{"compound": "CoNi (11-20)", "space_group": "R-3m", "system": "6.1 Å thin film", "method": "PET-OMat-S (machine-learned potential)", "E_surf [J m⁻²]": 2.45}
{"compound": "Sn3Ge9Si4", "space_group": "P3m1", "method": "PET-OMAD-S (machine-learned potential)", "incompressibility [GPa]": 62}
{"compound": "RbFe2As2", "space_group": "I4/mmm", "system": "K substituting for Rb, 1 in 5", "method": "SevenNet-l3i5 (machine-learned potential)", "energy of substitution [eV]": -0.04}
{"compound": "Ta3Nb3Sn2", "space_group": "Pmm2", "method": "LDA", "remark": "doubtful: it includes the strain energy of another functional's geometry", "ΔEf [eV per atom]": -0.11}
{"compound": "CaBi2", "system": "(001) slab, thickness ≈ 9 Å, Ba substituted for the outermost Ca", "method": "vdW-DF-cx", "theoretical energy gap [eV]": 0.00}
{"compound": "ZrPtSe2Te2", "space_group": "Pm", "system": "two-dimensional crystal, 1L", "method": "PBE+D3(BJ)", "cleavage energy [J m⁻²]": 0.59}
{"compound": "AuInTe2 (11-20)", "space_group": "P3m1", "system": "9.1 Å thin film", "method": "PBEsol", "E_surf [J m⁻²]": 0.15}
{"compound": "Cs2PtBr6", "system": "(110) film, about 8 Å thick (on the ordered crystal's own axes), with I for the outermost Br", "method": "TPSS", "ionization potential [eV]": 5.81}
{"compound": "TiSiC2", "space_group": "P3m1", "system": "substitutional Nb impurity at the Ti site (site 2 of 3), 1 out of 9", "method": "LDA", "remark": "doubtful: it includes the strain energy of another functional's geometry", "energy of substitution [eV]": 1.09}
{"compound": "Li2In2Ta3NbN8", "space_group": "C222", "method": "SevenNet-0 (machine-learned potential)", "highest phonon frequency at q = 0 for the cell used in the calculation [cm⁻¹]": 527.5, "ΔE_mix vs. I-4m2 LiInTa2N4 and I-4m2 LiInNb2N4 [meV atom⁻¹]": -7.926}
{"compound": "AuAl", "system": "(001) slab, thickness ≈ 12 Å, Cd substituted for the outermost Al", "method": "PBEsol", "average nearest-neighbor distance [Å]": 2.591, "separation of the outermost nuclei along the surface normal [Å]": 11.80, "distance from a substituent to the closest unsubstituted atom of the slab [Å]": 2.773}
{"compound": "NbMoS2Se2", "space_group": "P-6m2", "system": "substitutional Sb impurity at the Se site, 1 out of 8", "method": "PBE+D3(BJ)", "density of states N(E) averaged over approximately EF ± 0.4 eV [states/eV per atom]": 0.337}
{"compound": "HfZrO4 (hafnium zirconate)", "space_group": "P21/m", "system": "(001) surface plane, 14.3 Å thin film", "method": "revPBE", "remark": "doubtful: the cells may differ in a second way, such as a distortion that only some of them made, so their differences needn't come from the stated change", "ionization potential [eV]": 5.69}
{"compound": "ZrO2", "space_group": "P42/nmc", "system": "(100) surface, 9.0 Å film", "measured": "bulk ZrO2 (tetragonal, P42/nmc): band gap = 5.8 eV", "method": "HSE06@PBE", "theoretical energy gap [eV]": 4.89}
{"compound": "AgInGe2O6", "space_group": "R-3", "method": "MACE-MPA-0 (machine-learned potential)", "remark": "without LO-TO splitting", "ω_max(Γ) [cm⁻¹]": 556}
{"compound": "WMoGe2Si2 (010)", "space_group": "Amm2", "system": "9.3 Å thin film", "method": "PBE", "average nearest-neighbor distance [Å]": 2.557, "z_max − z_min of the slab's atomic positions [Å]": 7.444, "separation of the closest pair of atoms [Å]": 2.531}